r2SCAN+rVV10 run on F adsorbed on clean W(110), coverage 28.3 nm⁻², 0.85 nm² cell (remark: a rebuilt layer, which a real surface needn't reach; from a provisional projection) finished: average ICOHP of the F-W bonds for added F coordinated to 2 W = -3.17 eV, average F–W ICOBI of added F atoms coordinated to 2 W = 0.33